First-principles data

We ran PBEsol, with HSE06's band energies on InSiTe3 (P-31m, No. 162) (carriers: electrons) and found that its best-axis electron mobility from a full-matrix-element calculation is 130 cm² V⁻¹ s⁻¹, its ab-plane electron mobility μe for tetragonal, trigonal or hexagonal symmetry is 110 cm² V⁻¹ s⁻¹, its electron mobility along the c axis of a tetragonal, trigonal or hexagonal crystal is 130 cm² V⁻¹ s⁻¹, its electron weighted mobility μw (mobility × DOS mass^(3/2)) is 120 cm² V⁻¹ s⁻¹, its momentum relaxation time τm of electrons is 25 fs and its thermopower magnitude at an electron density of 10¹⁸ cm⁻³ from the same model is 470 μV/K.